Simulation summary

Q: What does r²SCAN+rVV10 give for monoclinic Na₂Ni₂NpTe₄ (#12)?
A: The plasma frequency ω_p is 1.87 eV, the RMS Fermi velocity is 2.88 ×10⁵ m/s, the λ × ρ_0 is 45.9 ×10⁻¹⁶ Ω m², the lowest free-carrier plasma energy is 0.76 eV, the largest principal plasma frequency is 2.73 eV and the best-axis ρλ is 24.8 ×10⁻¹⁶ Ω m².